First-principles data

* I2NbO (C2): r2SCAN+D4 formation energy -1.48 eV per atom
* BrGaO (Pca21): r2SCAN+rVV10 formation energy -1.59 eV per atom
* Na2O3Sr2 (R-3m): r2SCAN+rVV10 formation energy -2.32 eV per atom
* Se2Ti (R-3m): r2SCAN+D4 formation energy -1.30 eV per atom
* HfNiS2 (P3m1): r2SCAN+rVV10 formation energy -1.34 eV per atom
* Ir3Sc2YZr4 (P4/mbm): DFT (r2SCAN) formation energy -0.63 eV per atom
* BiCs2Na (F-43m): r2SCAN+rVV10 formation energy -0.49 eV per atom
* WS2 (P31m): r2SCAN+rVV10 formation energy -0.71 eV per atom [observed: WS2 (hexagonal, P63/mmc): formation enthalpy -259.4 kJ/mol (298 K)]
* Au4PbSb3 (Imm2): DFT (r2SCAN) formation energy -0.03 eV per atom
* Rb2HfI4Br2 (I4/mmm): DFT (r2SCAN) formation energy -1.55 eV per atom
* Sr7Tl6Br2 (Fm-3m): r2SCAN+rVV10 formation energy -0.73 eV per atom
* cubic double perovskite Ba2BiLuO6: hybrid DFT (HSE06) formation energy -2.46 eV per atom
* SrAuGe (P-6m2): DFT (r2SCAN) formation energy -0.75 eV per atom
* B4O12Sc3Y (R32): DFT (r2SCAN) formation energy -3.28 eV per atom
* GeLi (I41/a): DFT (r2SCAN) formation energy -0.30 eV per atom
* CaRh2Si2 (I4/mmm): DFT (r2SCAN) formation energy -1.04 eV per atom
* In8MgSr (P4/m): DFT (r2SCAN) formation energy -0.17 eV per atom
* KLi3N4O12 (R32): DFT (r2SCAN) formation energy -1.01 eV per atom
* AlBaSi3 (I4mm): DFT (r2SCAN) formation energy -0.17 eV per atom
* Hf5N4Se4 (P2/m): r2SCAN+rVV10 formation energy -1.79 eV per atom
* Na6HS2F (Fm-3m): r2SCAN+rVV10 formation energy -1.37 eV per atom
* Pt2ZrSe6 (P-3m1): r2SCAN+rVV10 formation energy -0.82 eV per atom
* Ni3Si6As2P7 (Imm2): DFT (r2SCAN) formation energy -0.27 eV per atom
* BeClH (I-4m2): DFT (r2SCAN) formation energy -0.84 eV per atom